First-principles data

PET-MAD-S 1.6 (machine-learned potential) gives Bi₃InSSeTe₄ (Cm, no. 8) (remark: doubtful: it includes the strain energy of another functional's geometry) a formation energy of -0.34 eV/atom.

r2SCAN gives the (010) surface plane of CdZnS₂ (cadmium zinc sulfide) (Pmc2₁, no. 26) (13.8 Å thick film) an ionization energy of 6.09 eV.

PBEsol gives a neutral vanadium-on-Ge antisite defect in Ge₂PV₆ (P31m, no. 157) (27-atom supercell, referenced to the pure elements) a formation energy of 1.41 eV.

r2SCAN predicts that a N-on-Se substitution (site 3 of 5) in NbSe₅Te₃W₃ (P3m1, no. 156) (substituted fraction x = 1/15) (remark: doubtful: it includes the strain energy of another functional's geometry) has a substitution energy of 1.36 eV.